Computed values

When SrZr3CS5 [No. 12] is calculated with r²SCAN, the volume is 20.4 Å³/atom.
When the (110) surface of BaSrRuNbO6 [No. 216] is calculated with r²SCAN, the workfunction is 4.20 eV.
When Cu2VO5 [Cmcm] is calculated with r²SCAN, the formation energy from the elements is -1.38 eV/atom.
When NiMnAl2O6 [No. 146] is calculated with r2SCAN+U, the formation energy from the elements is -2.47 eV/atom.
When Co12Ni [R-3] (double counting: fixed, bands: pbesol, kelvin: 600) is calculated with PBEsol+DMFT at 600 K with a fixed double counting, the minimum of the magnetic-ion character at the VBM and at the CBM (DMFT, 0 if gapless or if the gap is set by a wide band) is 0.00 %.
We ran r2SCAN+rVV10 on Cu2TiO3(SeO3) [No. 2] (remark: the magnetic order is undecided) and found that its magnetic moment is 0.20 μ_B/atom.
We ran r²SCAN on Cs3Mn2Se4 [No. 15] and found that its K0 is 17 GPa.
When InCrO3 [Pnma] is calculated with r2SCAN+U, the mass per unit volume is 6.78 g/cm³.
When Lu3RhO6 [No. 148] is calculated with r2SCAN+rVV10, the formation energy from the elements is -3.15 eV/atom.
We ran HSE06 on Cs4TeS [No. 119] and found that its calculated smallest direct gap is 1.74 eV.
We ran r²SCAN on ZnAlN [No. 156] and found that its formation energy from the elements is -1.02 eV/atom.
We ran r²SCAN on CsAuGeS4 [No. 136] and found that its modulus of rigidity (G) is 5 GPa and its E is 13 GPa.
When NiMo2O7 [No. 2] is calculated with r2SCAN+U+rVV10 (remark: the magnetic order is undecided), the magnetic moment is 0.00 μ_B/atom.
When Mo4Fe3Si5 [Amm2] is calculated with r²SCAN, the volume is 12.3 Å³/atom.
When Re3Co [No. 223] is calculated with PBEsol, the modulus of rigidity (G) is 132 GPa and the E is 354 GPa.
When AgMo2AsS3 [No. 6] is calculated with HSE06, the calculated band gap is 1.44 eV.
We ran r²SCAN on Ru2WO6 [No. 14] and found that its volume is 10.4 Å³/atom.
We ran r²SCAN on Mo9Si [P-4m2] and found that its magnetic moment is 0.00 μ_B/atom.
When Mo3Mn [No. 123] is calculated with r²SCAN, the formation energy from the elements is 0.10 eV/atom.
When TbTiTaN4 [No. 62] is calculated with r²SCAN, the mass per unit volume is 9.11 g/cm³ and the formation energy ΔEcp relative to the most competing phases is 33 meV per atom.
We ran r²SCAN on Pd6In5 [No. 71] and found that its magnetic moment is 0.00 μ_B/atom.
We ran r²SCAN on ZnAl2S4 (zinc thioaluminate) [No. 82] and found that its formation energy from the elements is -1.20 eV/atom.
When LaAl4Si3 [No. 2] is calculated with r²SCAN, the volume is 21.7 Å³/atom.
We ran HSE06 on CaAs2O6 [No. 162] and found that its calculated smallest direct gap is 6.09 eV.